XeF2 adsorbed on hydroxylated β-Ga2O3(010), with 5.8 terminal OH and 5.8 bridging OH per nm², coverage 0.73 per nm², intact by r2SCAN+rVV10 (remark: not checked against measurements; at best metastable, as a reacted form is lower in r2SCAN+rVV10) => binding energy to the surface (negative if bound) -0.79 eV
monoclinic HfO2 (space group P21/c), Ta on Hf's site next to Zr on Hf's site, charge -1, spin 1, about C1 symmetry, nucleus: O with 1 Zr at 2.15 Å, 2 Hf at 2.15 to 2.23 Å and 1 Ta at 2.20 Å, 2.2 Å from the atom with the most spin by r2SCAN on HSE06 geometries (remark: in a test radical the isotropic part was over 25% off the all-electron value) => a_iso(¹⁷O) -1.76 MHz, electron–nuclear dipolar coupling constant T for ¹⁷O (A∥ = A_iso + 2T) -2.24 MHz
gas-phase DEA to ZrCl3(hmds) forming ZrCl3⁻ + hmds, hmds: bis(trimethylsilyl)amido by r2SCAN-D4//ωB97X-D3(BJ) (remark: not checked against measurements; a ground state's spin is unsure) => thermodynamic energy threshold E_thr at 0 K 3.15 eV
the reaction H2* → 2 H* on Ru(10-15) precovered with 1.2 cymene per nm², 1.69 nm² cell, cymene: p-cymene by optB88-vdW//rev-vdW-DF2 (remark: the same calculation in rev-vdW-DF2 missed its lab check on clean surfaces' barriers; the clean surface's value is doubtful; the clean surface's cell may differ in width) => difference in gas-referenced transition-state energy between the covered and clean surfaces (covered − clean) -0.22 eV